First-principles data

| formula | symmetry | case | method | remark | result |
|---|---|---|---|---|---|
| Ba2LaCoO6 | Fm-3m | - | DFT-HSE06 | - | maximum atom-resolved spin moment 1.730 μB |
| Ba3FeSb2O6 | P-3m1 | - | DFT-HSE06 | - | maximum atom-resolved spin moment 3.632 μB |
| SrCu3Si4O12 | Im-3 | - | vdW-DF2 | - | maximum atom-resolved spin moment 0.601 μB |
| ZrMnO4 | P2_1/c | P = 6 GPa | WC | - | maximum atom-resolved spin moment 2.612 μB |
| LaFeC2 | Cc | at the lattice parameters of CeFeC2 | HISS | - | maximum atom-resolved spin moment 1.831 μB |
| TiNb3S4Se4 | P3m1 | - | HISS | - | maximum atom-resolved spin moment 0.654 μB |
| SrCu3Ge4O12 | Im-3 | - | DFT-PBEsol | - | maximum atom-resolved spin moment 0.607 μB |
| Mg2VO3 | C2/m | - | AM05 | - | maximum atom-resolved spin moment 1.709 μB |
| 1T-Li2NiO2 | - | uud spin arrangement | PBEsol+U | - | maximum atom-resolved spin moment 1.730 μB; ΔE with respect to the FM-start solution 9.328 meV per Ni atom |
| Mg7MnO8 | P4/mmm | +0.5% uniaxial strain along [110] | DFT-PBEsol | - | maximum atom-resolved spin moment 4.371 μB; E_strain 0.174 meV atom⁻¹; tension-positive uniaxial stress 1.424 GPa |
| Ba4ZnCuF12 | C2/m | - | DFT-PBEsol | - | maximum atom-resolved spin moment 0.701 μB |
| NdBiO2Te | P2_1/m | - | DFT-HSE06 | - | maximum atom-resolved spin moment 2.831 μB; median photon energy of the optical transitions 6.163 eV |
| Ag2MnSiS4 | I-42m | uud spin arrangement | B3LYP | - | maximum atom-resolved spin moment 4.199 μB; relative total energy (ferromagnetic start = 0) -4.145 meV per Mn atom |
| AmOCl | P4/nmm | +2.25% uniaxial deformation along [110] | DFT-r2SCAN | - | maximum atom-resolved spin moment 6.010 μB |
| CrF5 | C2/m | - | HSE06+D3(BJ) | - | maximum atom-resolved spin moment 1.049 μB |
| MnPdP | Pmmn | spins up-up-down-down | LDA+SOC | - | maximum atom-resolved spin moment 1.314 μB; largest absolute orbital contribution to an atom's magnetic moment 0.010 μB |
| MnGaNO | Pca21 | on the lattice of ZnGaNO | AK13 | - | maximum atom-resolved spin moment 4.509 μB; median photon energy of the optical transitions 8.227 eV |
| Cu2GaMnSe4 | Ama2 | - | DFT-HSE06 | not the ground state | maximum atom-resolved spin moment 4.361 μB |
| VTe2 | P63mc | at 0.5 GPa | DFT-HSE06 | doubtful | maximum atom-resolved spin moment 1.812 μB |
| V2Pt3S4Se6 | P3m1 | +1.5% equibiaxial strain in (0001) | MS0 | - | maximum atom-resolved spin moment 1.607 μB |
| CsMnFeCl6 | P-31c | - | DFT-r2SCAN | not the ground state | maximum atom-resolved spin moment 4.567 μB; total energy with respect to the P312-ordered phase -0.052 meV atom⁻¹ |
| C14H8Fe2N6O4S4 | P-1 | at 4 GPa | r²SCAN+D3(BJ) | - | maximum atom-resolved spin moment 1.916 μB |
| V2RhSbO6 | P1 | - | DFT-r2SCAN | - | maximum atom-resolved spin moment 1.880 μB |
| Cs3RbRhO4 | Cm | +3.6% [010]/[100] shear strain | DFT (LDA) | - | maximum atom-resolved spin moment 1.480 μB |
| ordered VS0.5Se1.5 | Pmn2_1 | -1.5% equibiaxial strain in (001) | DFT-HSE06 | - | maximum atom-resolved spin moment 1.436 μB |
| MgCrF5 | C2/c | at the lattice parameters of MnCrF5 | DFT-HSE06 | - | maximum atom-resolved spin moment 2.867 μB |
| RbCrVCl6 | P312 | - | DFT-HSE06 | - | maximum atom-resolved spin moment 2.866 μB |
| Cs2MnCl5Br | I4mm | spins up-up-down | DFT-PBEsol | - | maximum atom-resolved spin moment 2.856 μB; relative total energy (ferromagnetic start = 0) -2.876 meV per Mn atom |
| Ba3NiO4 | R-3c | +1% equibiaxial strain in (0001) | DFT-HSE06 | - | maximum atom-resolved spin moment 1.480 μB |
| Cr2AgS4 | Fd-3m | all spins aligned parallel | AM05 | - | maximum atom-resolved spin moment 2.777 μB |
| Ca2CrNbO6 | C2/m | - | DFT-r2SCAN | - | maximum atom-resolved spin moment 2.772 μB |
| La2CrCo3P4 | P-4m2 | - | LDA+SOC | - | maximum atom-resolved spin moment 2.144 μB; largest absolute orbital contribution to an atom's magnetic moment 0.025 μB |